DFT results

Y/Ta co-doped tetragonal HfO2 (P42/nmc) with 6.25% Y and 6.25% Ta on the cation sites, in-plane lattice fixed to the polar phase's (001) plane at 0% biaxial strain, most stable orientation of this phase, one Hf28Y2Ta2O64 special quasirandom structure; r2SCAN+rVV10 (remark: the tetragonal cell is distorted, and is tetragonal only on average); effective coordination number of Y 7.5; mean bond length of Y 2.303 Å; effective coordination number of Hf 6.5; mean bond length of Hf 2.126 Å; effective coordination number of Ta 5.1; mean bond length of Ta 1.959 Å
TiN [Fm-3m], 1/2[1-10](111) slip; RPBE on r2SCAN geometries (remark: not checked against measurements); unstable stacking fault energy (relaxed only along the normal) 2060 mJ/m²
monoclinic Ga2O3, carbon-carbon pair (C_O–C_O), charge -1, at a 3-fold site of O, Ci but nearly C2h symmetry; PBEsol at r2SCAN's lattice; bond length C-C (at the defect) 1.466 Å
clean Co(0001) surface, S atom (in C4H4S; bonded to C, and to 2 Co of the surface) of reacted thiophene (rearranged), surface concentration Γ = 1.19 nm⁻²; RPBE ΔSCF on r2SCAN+rVV10 geometries (remark: its lab check passed, but had no case like this; other products may be lower); core-level S 2p3/2 binding energy (from the Fermi level, calibrated to one measured line) 162.30 eV